DFT results

[r2SCAN] Mo5SiB2 (I4/mcm): mean Bader charge (Mo) = 0.54 e, mean Bader charge (Si) = -0.79 e, mean Bader charge (B) = -0.95 e
[r2SCAN] MgIrAsO6 (P-31c, #163): plasma frequency = 0.71 eV, rms Fermi velocity = 1.60 ×10⁵ m/s, resistivity times mean free path = 167 ×10⁻¹⁶ Ω m², lowest plasma frequency = 0.07 eV, highest plasma frequency = 0.87 eV, resistivity times mean free path along best axis = 112 ×10⁻¹⁶ Ω m²
[r2SCAN] CrCo2Ni6 (Fmmm, #69) (remark: metallic, and in good metals electrons carry most of the heat): bulk over shear modulus = 1.86, longitudinal sound speed = 6.18 km/s, transverse sound speed = 3.46 km/s, mean sound speed = 3.85 km/s, Debye temperature = 519 K, minimum lattice thermal conductivity = 1.5 W/(m K)
[r2SCAN+rVV10 shifted to the HSE06 gap] K3Ba2NpSe6 (C2/m, #12): calculated onset above band gap = 0.23 eV, onset of direct absorption at 10 per μm = 1.77 eV, direct absorption at 589 nm = 8.3 per μm, efficiency of an ideal solar cell 0.5 μm thick by direct absorption = 25.8 %
[r2SCAN] MgMnAu2 (P4/mmm): plasma frequency = 6.21 eV, rms Fermi velocity = 9.23 ×10⁵ m/s, resistivity times mean free path = 12.2 ×10⁻¹⁶ Ω m², lowest plasma frequency = 5.94 eV, highest plasma frequency = 6.35 eV, resistivity times mean free path along best axis = 12.0 ×10⁻¹⁶ Ω m²
[r2SCAN] YbFe(OH)2Cl2 (Cm): mean spins with what they induce (Fe) = 3.99 μB
[HSE06] Ba2Mg3F10 (C2/m): calculated least direct gap = 9.50 eV, calculated band gap with spin-orbit coupling = 9.48 eV
[r2SCAN] SrY(BO3)2 (R-3, #148): reflectance (450 nm) = 4 %, reflectance (550 nm) = 2 %, reflectance (633 nm) = 5 %, reflectance (650 nm) = 5 %
[r2SCAN] La2Rh4Sn3Ge (P-4m2, #115): quadrupole coupling size (Ge) = 28.3 MHz, highest NQR line (Ge) = 4.71 MHz
[r2SCAN+U+rVV10] K2AgMnCl6 (C2/m, #12): nearest neighbours (Mn–Cl) = 2.43 Å, nearest neighbours (Ag–Cl) = 2.55 Å, nearest neighbours (K–Cl) = 3.13 Å
[r2SCAN shifted to the HSE06 gap] strontium uranate (R-3m, #166): onset of direct absorption at 1 per μm = 3.89 eV, calculated onset above band gap = 0.35 eV, onset of direct absorption at 10 per μm = 3.90 eV, direct absorption at 589 nm = 0.00 per μm, efficiency of an ideal solar cell 0.5 μm thick by direct absorption = 0.1 %
[r2SCAN] PtAu2Zn4 (Cmmm): width of hyperbolic range = 0.00 eV, mean interband ε2 from 800 to 2500 nm = 44
[r2SCAN+rVV10] K4La3US8 (R-3m, #166): electron density of states mass = 0.82 m_e, effective density of conduction states at 300 K = 1.9e+19 per cm³, distance to the next conduction band of its spin = 0.03 eV, hole mass = 3.3 m_e, hole density of states mass = 5.2 m_e, effective density of valence states at 300 K = 3e+20 per cm³
[r2SCAN] La3CoAl3Si2 (P-62m, #189): bulk modulus = 75 GPa
[r2SCAN] Hf4Pd (I4/mmm): interband ε2 (0.5 eV) = 67, interband ε2 (0.75 eV) = 53, interband ε2 (1 eV) = 44, interband ε2 (1.25 eV) = 39, interband ε2 (1.5 eV) = 24, interband ε2 (2 eV) = 20
[r2SCAN+U] MgFeTi4O10 (Amm2): net magnetic moment = 0.00 μB per atom